- CaKPS4 [P21/m, #11]: r2SCAN+rVV10 electron effective mass m_e* along the b direction 0.52 m₀, conduction-band effective mass at 13° from the a axis 1.3 m₀, electron effective mass at 13° from the normal to the ab plane 1.6 m₀
- SSe2Y2 [Cmcm, #63]: r²SCAN electron mass parallel to the a-axis 0.44 m₀, electron effective mass m_e* along the b direction 0.65 m₀, effective electron mass in the c direction 0.74 m₀